Simulation summary

rock salt Al0.75Sc0.25N with As on 2.08% of the anion sites, no applied stress, one SQS realization with cell contents Al36Sc12N47As by HSE06 on r2SCAN+rVV10 geometries (remark: not checked against measurements) -> highest filled level relative to the wurtzite phase's (aligned at the anions) 0.73 eV, lowest empty level relative to the wurtzite phase's (aligned at the anions) -0.49 eV
β-Si3N4(0001) with 6.0 NH2 and 6.0 NH per nm², band of the antisymmetric C-H stretch of CH3 bonded to N (mixed with the antisymmetric C-H stretch of CH3 bonded to C; the higher in wavenumber of 2 such; 2 modes per cell) at the reacting site after the step N-H* + Mo(NtBu)2(NMe2)2 → N-Mo(NtBu)2(NMe2)* + HNMe2, 1.5 nm² cell by r2SCAN+rVV10 (remark: such values missed their lab check in r2SCAN+rVV10; the product may have lower forms) -> harmonic wavenumber (intensity-weighted mean) 3087 cm-1, anharmonic wavenumber (Morse estimate) 2951 cm-1, harmonic wavenumber with D in place of H 2282 cm-1
indium-doped wurtzite ZnO (12.5% of the cation sites) with 6.25% compensating cation vacancies, no applied stress, one SQS realization with cell contents Zn39In6O48 by r2SCAN+rVV10 -> mean Bader charge of In 1.86 e
amorphous In-Ga-Zn oxide (In:Ga:Zn = 1:1:2), O atom (bonded to 1 In and 3 Zn; to 2 In and 2 Zn without the defect; 3.91 Å from the defect) at an O vacancy holding one H (charge -1; as H on metal; the missing O was bonded to 1 In and 3 Zn; nearest metals Zn at 1.7 Å, In at 1.8 Å, Zn at 2.2 Å, Zn at 2.5 Å and Zn at 3.5 Å) by HSE06 on r2SCAN geometries (remark: such values missed their lab check; a learned potential made the glass; it may ionize in a larger cell; metals trap two of the electrons, and in HSE06 such forms are almost never as stable as charge +1) -> quadrupole coupling C_Q of ¹⁷O -2.47 MHz
zinc blende ZnO with S on 2.08% of the anion sites, stress-free, Zn48O47S cell by r2SCAN+rVV10 (remark: not checked against measurements) -> energy relative to the wurtzite phase 16.1 meV per formula unit
Hf on Ta's site in amorphous Ta40W35Si25, mean over sites by PBEsol on r2SCAN geometries (remark: not checked against measurements; a learned potential made the glass; only 2 sites gave a value; sites were chosen for an easy hop of the host's atom) -> binding energy to a neighbouring Ta vacancy (positive if they attract) 0.31 eV, barrier to hop into a neighbouring Ta vacancy 0.57 eV, activation energy of the vacancy hop relative to Ta's own (barrier difference less binding) -0.61 eV
an N vacancy near the interface of Al2O3 on Al0.25Ga0.75N(0001), 0.9 Å into the Al0.25Ga0.75N from interface 2, the N face, (000-1), of Al0.25Ga0.75N against Al2O3, at a site bonded to 1 Al + 3 Ga by HSE06 hybrid DFT (remark: one site in one model; this method missed its lab check) -> isotropic Ga-69 hyperfine coupling of the atom with the most spin (charge state +2) 223.3 MHz
α-Al2O3 (space group R-3c), C on Al's site next to Mg on Al's site, charge -1, spin 1/2, about C1 symmetry, nucleus: O with 1 C at 1.37 Å, 1 Mg at 2.01 Å and 2 Al at 2.08 to 2.12 Å, 1.37 Å from the atom with the most spin by DD-PBE0 on HSE06 geometries -> isotropic ¹⁷O hyperfine coupling a -25.6 MHz, axial ¹⁷O hyperfine coupling b (A∥ = a + 2b) -12.4 MHz, quadrupole coupling eQVzz/h of ¹⁷O -9.57 MHz, net spin on the atom (in its Voronoi cell) 0.061 electrons
monoclinic ZrO2 (space group P21/c, No. 14), (V_O–Al_Zr) defect complex, charge 0, spin 1/2, on the O site with 3 Zr at a mean 2.09 Å, about C1 symmetry, nucleus: Zr with 7 O at 2.07 to 2.29 Å, 3.4 Å from the atom with the most spin by r2SCAN on HSE06 geometries (remark: hardly checked against measurements for such a metal; much of the isotropic part may be the PAW potential's error; the isotropic part is numerically unsure by about 3 MHz; the orbital term is left out, and may be large; the isotropic part lacks core polarization; in a test radical the isotropic part was over 25% off the all-electron value) -> isotropic ⁹¹Zr hyperfine coupling a -9.02 MHz
clean NiSi(010) surface (indexed in Pnma with b as the shortest axis), surface Ni atom (bonded to H and 3 Si, and to Si of the adsorbate; 0.2 Å above the adsorbate-free surface's top heavy atom) beside intact adsorbed SiH2, surface concentration Γ = 0.89 nm⁻² by PBEsol ΔSCF on r2SCAN+rVV10 geometries (remark: its lab check passed, but had no case like this; the thin slab distorts; the surface is metastable, as it has a lower form; at best metastable, as a reacted form is lower; a bond of the surface opens) -> core-level Ni 2p3/2 binding-energy shift (relative to the substrate's own line) -0.85 eV
MgAl2O4 spinel, Si_i, optimal growth conditions for doping, Si at 0 eV on a chemical-potential scale where the pure element is 0 by r2SCAN with HSE06 band edges (remark: a lower state may be missing; not checked against measurements) -> formation energy with Fermi level at valence band top (charge +2) -1.08 eV, formation energy with Fermi level at valence band top (charge +1) 4.49 eV, formation energy with Fermi level at valence band top (charge 0) 9.53 eV, formation energy with Fermi level at valence band top (charge -1) 15.66 eV, formation energy with Fermi level at valence band top (charge -2) 21.98 eV
A-type La2O3, (H_i–Hf_La) defect complex, charge -1, spin 1/2, about Cs symmetry, nucleus: H with 1 Hf at 2.10 Å and 4 La at 2.53 to 2.90 Å, part of the defect, 5.99 Å from the atom with the most spin by r2SCAN on HSE06 geometries (remark: a lower, rearranged state exists; the cell is far too small for this state) -> isotropic ¹H hyperfine coupling a 4.55 MHz, axial ¹H hyperfine coupling b (A∥ = a + 2b) 0.36 MHz, net spin on the atom (in its Voronoi cell) 0.002 electrons
the reaction CH3CH2I* → CH3CHI* + H* on Mo(110) precovered with 10.7 O per nm², 1.12 nm² cell by r2SCAN+rVV10//rev-vdW-DF2 (remark: the same calculation in rev-vdW-DF2 missed its lab check on clean surfaces' barriers; the layer rearranges into a higher form than its reference, and a lower one may exist; an adsorbed state may be short-lived; the layer rearranges into a lower form than its reference; the layer has a lower arrangement that the search missed; further bonds break past the saddle) -> reverse activation barrier from the separately adsorbed products 0.96 eV
RuTi (space group Pm-3m), Cd migration by the vacancy mechanism, on Ru's site, paired with a vacancy of Ru by optB86b-vdW on r2SCAN geometries (remark: not checked against measurements) -> solute-vacancy binding energy (positive if they attract) 0.08 eV
antipolar orthorhombic (Pbca) HfO2 with La on 12.5% of the cation sites and compensating vacancies on 3.12% of the O sites, with the dopants filling adjacent cation planes in turn, normal to the polar phase's a axis, Hf28La4O62 cell at its equilibrium lattice parameters by HSE06 on r2SCAN+rVV10 geometries (remark: not checked against measurements) -> energy relative to the polar Pca21 phase -17.8 meV per formula unit
reduced-density amorphous InGaZnO4 (ρ = 5.24 g cm⁻³), Ga atom (neighbours O at 1.80, 1.84, 1.85 and 1.91 Å; nearest metal In at 3.11 Å; 3.76 Å from the defect) at interstitial H (charge +1; as a hydroxyl; nearest metals Ga at 2.4 Å, Ga at 2.6 Å, In at 2.8 Å, In at 3.1 Å and Zn at 3.3 Å) by HSE06 ΔSCF on r2SCAN geometries (remark: not checked against measurements; a learned potential made the glass; includes a lasting rearrangement of the glass; without the cell's charged background, about 0.2 eV higher per unit of positive charge) -> core-level Ga 2p binding-energy shift (relative to its element's mean in the defect-free film) 0.31 eV
bare (010)-oriented β-Ga2O3 surface, C atom (bonded to 3 H and C) of intact adsorbed EtOH, surface concentration Γ = 0.73 nm⁻² by r2SCAN ΔSCF on r2SCAN+rVV10 geometries (remark: its lab check passed, but had no case like this; the surface is metastable, as it has a lower form) -> core-level C 1s binding energy (from the vacuum level of the adsorbate-free surface, calibrated to one measured line) 290.86 eV
o-HfO2 (space group Pca21, No. 29), (Y_Hf–Sr_Hf) defect complex, charge 0, spin 1/2, about C1 symmetry, nucleus: Hf with 7 O at 2.06 to 2.20 Å, 2.12 Å from the atom with the most spin by r2SCAN on HSE06 geometries (remark: a lower, rearranged state exists; the electron may be partly the host's own) -> net spin on the atom (in its Voronoi cell) -0.017 electrons
Al2O3/GaN(0001) with C_Ga near the interface, 3.3 Å inside GaN from interface 1, Al2O3/GaN on the (0001) Ga face by HISS (remark: one site in one model; shallow levels aren't counted; includes a wider rearrangement of the stack) -> stable charge with the Fermi level at the VBM of GaN 4 e, stable charge with the Fermi level at the CBM of GaN -1 e
unpassivated germanium (100) in the p(2×2) tilted-dimer structure, N atom (bonded to 2 C and Hf, and to Ge of the surface; one of 2 alike) of intact adsorbed Hf(NMe2)4, surface concentration Γ = 0.78 nm⁻² by r2SCAN on r2SCAN+rVV10 geometries -> Bader charge of N (ground state) -1.28 e, Bader charge of N (with the core hole, counting its charge) -1.23 e, adsorbate's gain of Bader electrons with the core hole (which overstates the charge transfer) 0.32
CH3NHCCH adsorbed on Al/Cu-terminated θ-CuAl2(101) by rev-vdW-DF2 -> zero-point energy change on adsorption 0.09 eV, net Bader charge on the adsorbate -1.31 e, work function change on adsorption (one adsorbate per 1.41 nm²) -0.49 eV, highest harmonic wavenumber of the adsorbate 3441 cm-1
monoclinic As2Se3, Ni_As, occupying 4e with 3 Se neighbours at an average 2.42 Å by r2SCAN+rVV10 -> unpaired electrons (charge 0) 1, unpaired electrons (charge -1) 2, unpaired electrons (charge -3) 0.0, local moment on the Ni atom (charge 0, in its PAW sphere) 0.79 μB, local moment on the Ni atom (charge -1, in its PAW sphere) 1.27 μB
the reaction HI* + O* → OH* + I* on Al-terminated Ni2Al3(10-11) by harmonic transition-state theory on RPBE//rev-vdW-DF2 -> log10 of the forward rate constant in s⁻¹ (200 °C, per site at unit coverages) 10.0, log10 of the forward rate constant in s⁻¹ (300 °C, per site at unit coverages) 10.4, log10 of the forward rate constant in s⁻¹ (400 °C, per site at unit coverages) 10.6, log10 of the backward rate constant in s⁻¹ (300 °C, per site at unit coverages) -2.2
gaseous BCl2I, name: dichloroiodoborane by G0W0@ωB97X-D3(BJ)//ωB97X-D3(BJ) -> binding energy of occupied level 7 (counted from the highest, with levels of like energy grouped) 15.3 eV, binding energy of occupied level 8 (counted from the highest, with levels of like energy grouped) 17.4 eV